First-principles data

In2Cu2Se3S (space group C2), (101)-oriented surface by r²SCAN => E_surf 0.48 J m⁻²
SnCu2Ca (space group Fm-3m), (100)-oriented surface by r²SCAN => E_surf 0.81 J m⁻²
In2CdMgI6 (space group P2_1/m), (102)-oriented surface by r²SCAN+rVV10 => E_surf 0.20 J m⁻²
As4S4 (space group C2/c), (101)-oriented surface by r²SCAN+rVV10 => E_surf 0.18 J m⁻²
MoNi3 (space group Pmmn), (021) surface, no spin by r²SCAN => E_surf 2.57 J m⁻²
Pd7Fe2 (space group Fmmm), (133)-oriented surface by r²SCAN => E_surf 1.60 J m⁻²
Sn3ZrO8 (space group Cmmm), (100)-oriented surface by r²SCAN => E_surf 1.39 J m⁻²
Sc2LiKTe4 (space group Cmcm), (021)-oriented surface by r²SCAN+rVV10 => E_surf 0.50 J m⁻²
CuGeO3 (space group P-62m), (11-20)-oriented surface by r²SCAN+U+rVV10 => E_surf 0.30 J m⁻²
monoclinic Ga2Se3, (021)-oriented surface by r²SCAN => E_surf 0.47 J m⁻²
Ir2MgS4 (space group Fd-3m), (100)-oriented surface, another cut by r²SCAN (remark: may be polar) => E_surf 1.20 J m⁻²
Al2GaCo (space group P4_2/mnm), (101)-oriented surface, no spin by r²SCAN+rVV10 => E_surf 1.79 J m⁻²
TaNb38O40 (space group P1), (110) surface by r²SCAN => E_surf 1.74 J m⁻²
Pd2Cs3 (space group R-3), (11-23)-oriented surface by r²SCAN (remark: perhaps lowered by a distortion) => E_surf 0.15 J m⁻²
BiCa4O6 (space group R3), (2-1-13)-oriented surface by r²SCAN+rVV10 (remark: may be polar) => E_surf 0.76 J m⁻²
CaZn2P2 (space group P-3m1), (0001) surface by r²SCAN => E_surf 0.57 J m⁻²
Zn4PoSe3 (space group I-42m), (001)-oriented surface by r²SCAN => E_surf 0.47 J m⁻²
Sn3Al2Ir3Ru3Ta5Li2 (space group Imm2), (105)-oriented surface by r²SCAN (remark: may be polar) => E_surf 2.25 J m⁻²
Li3Ga3SiTe4Se4 (space group P2), (011) surface by r²SCAN+rVV10 => E_surf 0.50 J m⁻²
CuGa15As15I (space group Cm), (130) surface by r²SCAN => E_surf 0.53 J m⁻²
Sn2Pd2Ir2Hf4SbAs (space group C2), (001)-oriented surface by r²SCAN => E_surf 1.85 J m⁻²
Cd2Ca2As2Se (space group R-3m), (01-15)-oriented surface by r²SCAN+rVV10 => E_surf 0.59 J m⁻²
AgSi2P3 (space group Cmc21), (110) surface by r²SCAN+rVV10 => E_surf 0.73 J m⁻²
Bi3GeVMoO12 (space group P1), (021)-oriented surface by r²SCAN => E_surf 0.48 J m⁻²
CaTa2N2 (space group R-3m), (0001) surface by r²SCAN => E_surf 1.70 J m⁻²
Al3Ti4Si5 (space group Amm2), (001)-oriented surface by r²SCAN => E_surf 1.55 J m⁻²
In16PbSe7S16 (space group P1), (100)-oriented surface by r²SCAN => E_surf 0.31 J m⁻²
Mg4Zn7O11 (space group Cc), (100) surface by r²SCAN => E_surf 1.52 J m⁻²
Mo25As19 (space group Cm), (10-1) surface by r²SCAN => E_surf 1.28 J m⁻²
BeIr5Mg2B2 (space group P4/mbm), (110)-oriented surface by r²SCAN => E_surf 2.06 J m⁻²
orthorhombic CaHfO3 (space group Pnma), (121) surface by r²SCAN => E_surf 1.48 J m⁻²
MoNaO3 (space group Pnma), (021)-oriented surface by r²SCAN (remark: perhaps lowered by a distortion) => E_surf 1.24 J m⁻²